DFT results

Crystal	Case	Method	Remark	Longitudinal surface stress along the 5.13 Å edge of the surface cell (negative if compressive) [N/m]	τ⊥ (surface stress normal to the 5.13 Å cell edge, tension positive) [N/m]	Absolute off-diagonal component of the surface stress tensor, with one axis along the 5.13 Å cell edge [N/m]
a free-standing (001) film of 6 cation layers cut from monoclinic (P21/c) ZrO2	bare	r2SCAN+rVV10	not checked against measurements	2.81	4.39	5.26